Simulation summary

formula & space group & method & result \\
\hline
SnGeMoSiO$_6$ & R3 & rVV10 & c$_{13}$ 17.30 GPa; c$_{33}$ 32.26 GPa; c$_{44}$ 9.94 GPa; Γ-point frequency of the computational cell's topmost phonon branch 650.8 1/cm; maximum local spin moment 1.222 μB; Poisson's ratio (Voigt–Reuss–Hill average) 0.348 \\
RbTlBa$_2$Cl$_6$ & R3 & DFT-r2SCAN & c$_{13}$ 14.18 GPa; c$_{33}$ 16.00 GPa; c$_{44}$ 5.91 GPa; Poisson's ratio (Voigt–Reuss–Hill average) 0.373; polycrystalline longitudinal sound velocity 2.658 km/s; polycrystalline transverse sound velocity 1.196 km/s \\